Computed values

When an ordered monolayer of the phosphonic acid C7H9O3P (R-PO(OH)2 → RPO3H* + ½ H2, R = benzyl) on bare W(110) surface (4.04 molecules per square nanometre, with 2 in the computational cell) is calculated with rev-vdW-DF2, the mean number of surface anchoring bonds is 2.5 per molecule and the average O–W bond length (molecule–surface) is 2.22 Å.
We ran HSE06 on r²SCAN geometries on an H atom (of a hydroxyl; nearest O at 0.968 and 2.60 Å; its O has In at 2.15 Å (which has 5 O), In at 2.16 Å (5 O), In at 2.33 Å (6 O)) at interstitial H (charge +1; as a hydroxyl; nearest metals In at 2.7 Å, In at 2.7 Å, In at 2.9 Å, Zn at 3.1 Å and In at 3.1 Å) in amorphous In-Ga-Zn oxide (In:Ga:Zn = 10:1:1) (remark: such values missed their lab check, which had only other elements; a learned potential made the glass) and found that its C_Q(²H) is 0.294 MHz and its EFG asymmetry parameter η is 0.04.